At the B3LYP-D4/C-PCM with no outer waters level, [Sc(NH2O)(H2O)5]²⁺ in aqueous solution (distorted pentagonal bipyramidal, singlet, ligand bound by 1 O on N and 1 amine N; ligand, in any protonation state: hydroxylamine) shows a bond length from Sc to the ligand's O on N of 1.984 Å, a d(Sc–N_amine) of 2.177 Å, a d_min(Sc–OH2) of 2.179 Å and a greatest scandium–oxygen bond length to an aqua ligand of 2.262 Å.